DFT results

Q: What does HSE06 give for Ir incorporated on the Sn sublattice (IrSn) in rutile O2Sn [P42/mnm] (charge +2, spin 1/2, about D2h symmetry, nucleus: Sn with 6 O at 2.04 to 2.24 Å, 3.77 Å from the atom with the most spin, mean of 4 alike) (remark: the isotropic part lacks core polarization)?
A: The smallest-magnitude principal value of the ¹¹⁹Sn hyperfine tensor is 4.14 MHz, the ¹¹⁹Sn hyperfine A-tensor eigenvalue with the second-largest absolute value is 15.7 MHz and the A(¹¹⁹Sn) principal value (largest in magnitude) is 16.2 MHz.